Calculated properties

According to r2SCAN+U, NiTiMoO6 [C2/c] has a density of 4.70 g/cm³ and an energy above competing phases of 62 meV/atom.
At the r2SCAN meta-GGA level, tetragonal TaFe4P2 [P42/mnm, tetragonal] shows a shear modulus of 53 GPa and a Young's modulus of 145 GPa.
According to DFT (HSE06), HgNi3O4 [P-3m1] (start: HSE06) has a band gap of the HSE06 run from which G0W0 starts of 1.46 eV.
According to r2SCAN+rVV10, monoclinic ZrMo2O8 [C2/m, monoclinic] has an energy of formation of -2.55 eV/atom.
According to r2SCAN+rVV10, Ag2Sn2Te3 [P21/c] has a volume of 28.9 Å³/atom.
At the r2SCAN+rVV10 level, tetragonal PdIn2Se4 [I4/m, tetragonal] shows an energy of formation of -0.58 eV/atom.
At the r2SCAN meta-GGA level, tetragonal VWCu2 [P4/nmm, tetragonal] shows a density of 11.50 g/cm³, an energy above competing phases of 35 meV/atom and a cohesive energy of 5.11 eV/atom.
According to r2SCAN+rVV10, monoclinic TiIr2O7 [P21/c, monoclinic] has a density of 8.44 g/cm³, an energy above competing phases of 85 meV/atom, a cohesive energy of 5.53 eV/atom and a states at Fermi level of 0.36 per eV per atom.